compound & case & theory & result \\
\hline
transition state for conversion of Hf(OH)I$_{3}$ and H$_{2}$O into Hf(OH)$_{2}$I$_{2}$ and HI by homogeneous vapor-phase protonolysis & singlet PES & ωB97X-D3(BJ) & r(Hf–I) for the bond being broken 3.12 Å; Hf-I Mayer bond order (breaking bond) 0.35; r(H–O) for the bond being broken 1.50 Å; H-O Mayer bond order (breaking bond) 0.15; r(Hf–O) for the bond being formed 2.02 Å; BO_Mayer(Hf–O) of the forming bond 0.86 \\
the reactant complex of the gas-phase ligand exchange HfHI3 + AlH3 → HfH2I2 + AlH2I & singlet & ωB97X-D3(BJ) & r_Hf–I (bond cleaved in the reaction) 2.66 Å; Mayer bond order of the Hf–I bond broken in the reaction 1.22; r_Al–H (bond cleaved in the reaction) 1.67 Å; Mayer bond order of the Al–H bond broken in the reaction 0.57; Hf–H distance (bond formed in the reaction) 2.08 Å; Mayer bond index of the Hf-H bond that the reaction creates 0.37 \\
gas-phase ligand-exchange reaction HfI$_{4}$ + SiCl$_{4}$ → HfClI$_{3}$ + SiCl$_{3}$I & - & ωB97X-D3(BJ) & first reactant's reacting Hf–I bond length 2.64 Å; Mayer bond order of the reacting Hf-I bond in the first reactant 1.26; first reactant's Hirshfeld charge on hafnium 0.39 e; length of the reacting Si–Cl bond in the second reactant 2.02 Å; Mayer bond order of the second reactant's reacting silicon–chlorine bond 1.25; Hirshfeld partial charge on the Si atom of the second reactant 0.34 e \\